crystal, symmetry, theory, r2SCAN-calculated ε_inf, measured
Sr2OI2, Ibam, r²SCAN, 3.72, -
Ca(ClO2)2 (calcium chlorite), No. 5, r²SCAN, 2.71, -
SrGeO3 (strontium metagermanate), No. 194, r²SCAN, 3.74, -
HfLi2I6, No. 148, r²SCAN, 4.57, -
beta-gallium monosulfide, No. 194, r²SCAN, 5.83, "electronic permittivity = 5.3 (hexagonal, along c)"
Fr2SnBi2, Ibam, r²SCAN, 8.35, -
YTeI, Pmmn, r²SCAN, 5.86, -
BiLiSe2, No. 166, r²SCAN, 10.59, -
Al2Ga3P3S3, No. 25, r²SCAN, 6.56, -
Ga6S7, No. 156, r²SCAN, 5.19, -
KPO3 (potassium metaphosphate), No. 14, r²SCAN, 2.29, -
Rb2Cr2O7 (rubidium bichromate), No. 15, r²SCAN, 2.86, -
Ag2BaSiS4, No. 23, r²SCAN, 5.75, -
NaAsH2, No. 5, r²SCAN, 4.13, -
AgInTe2, P-4m2, r²SCAN, 10.40, AgInTe2 (I-42d): electronic permittivity = 11.9 (298 K)
InAlTe3, Cc, r²SCAN, 8.02, -
KICl2 (potassium dichloroiodate(I)), No. 58, r²SCAN, 3.11, -
Nb2CsO5F, No. 9, r²SCAN, 4.17, -
NbBaO2N, No. 46, r²SCAN, 8.74, -
beta-vanadium oxyphosphate, -, r²SCAN, 4.25, -
CsBSe2, No. 15, r²SCAN, 4.12, -
Ba2SrNbO6H, No. 1, r²SCAN, 3.81, -
LiYRuH6, F-43m, r²SCAN, 5.11, -
S2Br2 (sulfur monobromide), No. 41, r²SCAN, 4.62, -
wurtzite MgTe, P63mc, r²SCAN, 4.95, -
NaCaIrH6, F-43m, r²SCAN, 3.66, -
zircon lutetium vanadate, -, r²SCAN, 4.14, -
Te2O5 (tellurium pentoxide), No. 4, r²SCAN, 4.27, -
KCa(CO3)F (potassium calcium fluorocarbonate), No. 187, r²SCAN, 2.33, -
RbLiI2, Pna21, r²SCAN, 2.83, -
ordered Zr0.75Ti0.25O2, No. 42, r²SCAN, 5.26, -
ZnCd3Ge4O12, No. 148, r²SCAN, 4.16, -